MS2 gives MoCu₂ in I4/mmm a volume of 12.6 Å^3/atom.
MACE-MPA-0+D3(BJ) (machine-learned potential) predicts that Ge₃H₁₀Cl₂N₂O₄ in P-1 has a bulk elastic modulus of 21 GPa.
HSE06 predicts that MgAl₂Se₄ in Ima2 (ordered variant in Ima2) has a volume of 25.1 Å^3/atom.
PBEsol predicts that Mg₆TiO₈ in Fm-3m has a lowest ω_opt(Γ) (< 0 if imaginary) of 189.9 cm-1.
MACE-MPA-0 (machine-learned potential) predicts that BaCuBiS₃ in P2₁/m (under uniaxial strain of +1.5% in the [010] direction, other dimensions fixed) has an E(ε) − E(0) of 1.555 meV per atom and a uniaxial normal stress (compression negative) of 1.256 GPa.
r2SCAN predicts that Zr4Ti4CuAg3 in Cm has a d_min(Zr–first shell) of 2.941 Å and a distance from Zr to its farthest first-shell neighbor of 3.148 Å.
PBEsol gives B₆PAs₃Sb₂ in P3m1 an elastic Debye temperature θD of 607.6 K.
MACE-MPA-0 (machine-learned potential) predicts that W₂Si₃C₅ in Imm2 (remark: without LO-TO splitting) has a highest optical phonon frequency at Γ of 663 cm-1.